Calculated properties

| Crystal | Functional | Remark | ΔH(298 K) of reaction [kJ/mol] |
|---|---|---|---|
| gas-phase reaction Si(NEtMe)(OMe)3 → SiH(OMe)3 + MeN=CHMe | r²SCAN-D4//PBE0-D3(BJ) | not checked against measurements | 146.9 |